Simulation summary

Q: What does VASP (PBE) give for the high-k/metal gate stack of TaC over 2.5 nm HfO₂ over 0.5 nm SiO₂ with 3 N incorporated in the oxygen plane and 4 Nb in the contact plane?
A: The threshold voltage is 0.151 V, the log10 of the gate leakage is -5.18 A/cm² and the effective work function is 4.36 eV.

Q: What does VASP (PBE) give for ZrN on 2.3 nm HfO2 and 0.7 nm SiO2, cap plane with 2 Al, oxygen plane with 3 vacant, contact plane with 4 vacant?
A: The threshold voltage is 0.518 V, the channel charge is 2.31 10¹²/cm² and the effective work function is 4.73 eV.

Q: What does our DFT code (PBE) give for the TiN/HfO₂ (2.1 nm)/SiO₂ (0.7 nm) stack with 1 Al and 2 Zr in the cap plane, 3 vacancies in the oxygen plane, 4 vacancies in the contact plane and 1 C in the second plane?
A: The threshold voltage is 0.455 V, the log10 of the gate leakage is -6.10 A/cm², the channel charge is 3.33 10¹²/cm², the effective work function is 4.66 eV and the work of separation is 8.88 J/m².

Task: estimate the DFT code (LDA) result for TiC on 3 nm HfO2 and 0.7 nm SiO2, oxygen plane with 3 vacant, contact plane with 4 vacant, second plane with 2 O.
Answer: threshold voltage 0.435 V, log10 of the gate leakage -10.3 A/cm², channel charge 3.03 10¹²/cm², effective work function 4.66 eV and work of separation 9.83 J/m²